DFT results

LDA run on SiGe3 in Imm2, #44 (remark: doubtful: it includes the strain energy of another functional's geometry) finished: mixing energy relative to Si and Ge in the P63/mmc structure = 10.66 meV per atom
LDA run on wurtzite SiGe in P63mc, #186 (remark: doubtful: it includes the strain energy of another functional's geometry) finished: mixing energy relative to Si and Ge in the P63/mmc structure = 20.06 meV per atom
LDA run on Si5Ge3 in Cm, #8 (remark: doubtful: it includes the strain energy of another functional's geometry) finished: mixing energy relative to Si and Ge in the P63/mmc structure = 16.02 meV per atom